DFT results

Sr2LaInSe4 (P2/m) was studied in r2SCAN+rVV10, where its conduction-band effective mass equals 0.53 mₑ.
Within r2SCAN+U, ZnTi2(PO4)3 (R-3c) is found to have a conduction-band effective mass of 19.00 mₑ.